{"formula": "molybdenum(IV) telluride", "case": "2D sheet, two monolayers stacked with a 180° twist, tellurium above molybdenum", "xc": "PBEsol", "computed minimum vertical band gap [eV]": 1.149}